Simulation summary

Formula & Symmetry & Case & Theory & Remark & out-of-plane expansion at the sheet [Å] \\
\hline
cubic Cu & Fm$\bar{3}$m & (100) cleavage through a layer of substitutional Si on Cu sites, 3.92 Si per nm² or 1 per 4 primitive cells of the plane, neutral cell, cut between atomic planes 1.79 Å apart, with Si in the crystal before cleaving & DFT-r2SCAN & estimated from the stress that remains & 0.01 \\
cubic Al & Fm$\bar{3}$m & (111) cleavage through a layer of substitutional Os on Al sites, 3.63 Os per nm² or 1 per 4 primitive cells of the plane, neutral cell, cut between atomic planes 2.30 Å apart, with Os in the crystal before cleaving & DFT-r2SCAN & estimated from the stress that remains & -0.12 \\